* CdZn3SSe3 in Cm: Stillinger-Weber (force field) lowest ω_opt(Γ) (< 0 if imaginary) 79.08 cm⁻¹
* PtAg6 in I4/mmm: PET-OMat-S (machine-learned potential) lowest ω_opt(Γ) (< 0 if imaginary) 40.33 cm⁻¹
* C18H8N4O2 in P2_1/c, at p = 4 GPa: HSE06+D3(BJ) lowest ω_opt(Γ) (< 0 if imaginary) 42.10 cm⁻¹
* Ti4RuAl5 in P4/mmm: PET-OMat-S (machine-learned potential) lowest ω_opt(Γ) (< 0 if imaginary) 78.22 cm⁻¹
* CsAcS2 in P6_3/mmc: SevenNet-l3i5 (machine-learned potential) lowest ω_opt(Γ) (< 0 if imaginary) 26.65 cm⁻¹
* Zr3C4 in Immm: PET-OMat-S (machine-learned potential) lowest ω_opt(Γ) (< 0 if imaginary) -141.8 cm⁻¹
* Fe3GaN in Cmcm: MACE-MPA-0 (machine-learned potential) lowest ω_opt(Γ) (< 0 if imaginary) 78.61 cm⁻¹
* NaGaAsH in P63mc: MACE-MPA-0 (machine-learned potential) lowest ω_opt(Γ) (< 0 if imaginary) 44.08 cm⁻¹
* C4Te6 in P2_1/c: r²SCAN+D3(BJ) lowest ω_opt(Γ) (< 0 if imaginary) 29.33 cm⁻¹
* Ga2Al4P3As3 in P3m1: r²SCAN lowest ω_opt(Γ) (< 0 if imaginary) 49.83 cm⁻¹
* MgCdHg4Se2Te4 in C2: MACE-MPA-0+D3(BJ) (machine-learned potential) (remark: doubtful: it relaxed to a cell whose proportions differ from the given one's by over 8%) lowest ω_opt(Γ) (< 0 if imaginary) 17.34 cm⁻¹
* Cd5SnSe4Te2 in Pmm2: PET-MAD-S 1.6 (machine-learned potential) lowest ω_opt(Γ) (< 0 if imaginary) -113.8 cm⁻¹
* HfZr5S6 in P-62m: SevenNet-0 (machine-learned potential) lowest ω_opt(Γ) (< 0 if imaginary) -99.84 cm⁻¹
* Mn2IrZn2PtAl2 in P-4m2: PBEsol lowest ω_opt(Γ) (< 0 if imaginary) -55.67 cm⁻¹
* C7H7NO2Se4 in P21/c: rVV10 lowest ω_opt(Γ) (< 0 if imaginary) 10.03 cm⁻¹
* Hg2MgTe3 in P-3m1: HSE06 lowest ω_opt(Γ) (< 0 if imaginary) -63.80 cm⁻¹
* plutonium(III) oxysulfide in P-3m1: PBEsol lowest ω_opt(Γ) (< 0 if imaginary) 80.51 cm⁻¹
* Mg2Pd2Ga3 in C2/m: SevenNet-l3i5 (machine-learned potential) lowest ω_opt(Γ) (< 0 if imaginary) 61.47 cm⁻¹
* magnesium metasilicate in P2_1/c, biaxial ε_∥ = +1%, (100) plane: PBEsol lowest ω_opt(Γ) (< 0 if imaginary) 72.85 cm⁻¹
* Mg2PbSnSe4 in P2/m: PBEsol lowest ω_opt(Γ) (< 0 if imaginary) 47.01 cm⁻¹
* YCuAl4Ge2 in R-3m: PBEsol lowest ω_opt(Γ) (< 0 if imaginary) 74.39 cm⁻¹
* Sc4InSeS2 in P2/m: PBEsol lowest ω_opt(Γ) (< 0 if imaginary) 88.80 cm⁻¹
* tetragonal caesium superoxide: PBEsol lowest ω_opt(Γ) (< 0 if imaginary) 129.9 cm⁻¹
* Hf6Bi2As in P-62m: PET-OMat-S (machine-learned potential) lowest ω_opt(Γ) (< 0 if imaginary) 22.05 cm⁻¹